First-principles data

When ordered Cd₀.₈Zn₀.₂S [I4̄m2, No. 119] is calculated with r2SCAN meta-GGA, the frequency of the lowest Γ-point optical mode (negative values denote imaginary frequencies) is 42.16 1/cm.
When YLaCa₂ [P4mm, No. 99] is calculated with PET-OMat-S (machine-learned potential), the frequency of the lowest Γ-point optical mode (negative values denote imaginary frequencies) is 73.99 1/cm.
When Cu₂Eu₂SiGe [P6̄m2, No. 187] is calculated with HSE06 hybrid DFT (remark: doubtful: it relaxed to a cell whose proportions differ from the given one's by over 8%), the net magnetic moment μ is 2.31 Bohr magnetons per atom.
When GaMoSb [I4mm, No. 107] is calculated with AM05, the (ρλ)_ab is 66.14 10⁻¹⁶ Ω m² and the c-axis resistivity scaling figure of merit (ρ_0λ) is 39.16 10⁻¹⁶ Ω m².
When RhIr₃Sr₂ [R3̄m, No. 166] is calculated with DFT-LDA (remark: doubtful: it includes the strain energy of another functional's geometry), the formation energy per atom is -0.24 eV/atom.
When ZnCuAgSiTe₄ [I4̄, No. 82] is calculated with r2SCAN+D4, the volume is 27.8 Å^3/atom.
When KCsSe [P4₂/mmc, No. 131] is calculated with mBEEF, the volume is 45.5 Å^3/atom.
When GaIrTiMg [F4̄3m, No. 216] is calculated with DFT-LDA, the volume is 14.4 Å^3/atom.
We ran DFT (PBEsol) on Ba2Sr2P2O [I4/mmm] (+1% biaxial strain in the (001) plane) and found that its energy relative to the unstrained structure is 2.009 meV/atom and its mean in-plane stress (negative in compression) is 1.146 GPa.
When PtHfS₄ [P3̄m1, No. 164] (+1% biaxial strain in the (0001) plane) is calculated with r2SCAN+D3(BJ) (remark: without LO-TO splitting), the highest Γ-point phonon frequency is 338 1/cm.
When AlPdTi [P6₃/mmc, No. 194] (+1% biaxial strain in the (0001) plane) is calculated with WC, the density of states N(E) averaged over approximately E_F ± 0.2 eV is 0.715 states/eV per atom.
When Al₂CaSrSi₂O₈F₂ [C2, No. 5] (-0.75% biaxial strain in the (010) plane) is calculated with DFT (PBEsol) (remark: without LO-TO splitting), the highest Γ-point phonon frequency is 946 1/cm.
We ran PET-OMAD-S (machine-learned potential) on SnGa₄Sb₂Te [I4̄2m, No. 121] and found that its G_H is 24.11 GPa, its isotropic Young's modulus in the Voigt–Reuss–Hill (VRH) scheme is 61.50 GPa, its c11 is 67.31 GPa, its c12 is 35.66 GPa, its c13 is 34.53 GPa and its c33 is 66.48 GPa.
When ReB₃ [R3̄m, No. 166] is calculated with RPA@r2SCAN, the formation energy per atom is -0.07 eV/atom.
We ran r2SCAN meta-GGA on PdCu₂Ti₃ [P4/mmm, No. 123] and found that its formation energy per atom is -0.19 eV/atom.
We ran DFT-LDA on Mn₃ZnTe₄ [R3m, No. 160] (remark: not the ground state) and found that its net magnetic moment μ is 1.84 Bohr magnetons per atom.
We ran HSE06 hybrid DFT on CuNiSr₂ [R3m, No. 160] (remark: without LO-TO splitting) and found that its highest Γ-point phonon frequency is 189 1/cm.
When ordered Zr₀.₅Ti₂.₅Sn [I4/mmm, No. 139] is calculated with SevenNet-l3i5 (machine-learned potential) (remark: doubtful: the cell and its end members may not have kept one structure), the mixing energy relative to Ti₃Sn and Zr₃Sn in the Pm3̄m structure is 22.33 meV/atom.
We ran HSE06 hybrid DFT on MgMoSe4 [P2/c] and found that its volume is 23.4 Å^3/atom.
We ran r2SCAN+rVV10 on TlCdFBr2 [P21/m] (+1% biaxial strain in the (001) plane) and found that its strain perpendicular to the (001) plane is -1.004 %.
When Li2ScGaTe4 [I-4] is calculated with DFT (PBEsol), the calculated minimum direct band gap is 1.594 eV.
When AlInTe₃ [R32, No. 155] is calculated with PET-OMAD-S (machine-learned potential), the volume is 29.2 Å^3/atom.
We ran MACE-MPA-0 (machine-learned potential) on AlCuRhTi [F4̄3m, No. 216] and found that its formation energy per atom is -0.64 eV/atom.
When CdGeTeO6 [P312] is calculated with r2SCAN meta-GGA (remark: without LO-TO splitting), the highest Γ-point phonon frequency is 716 1/cm.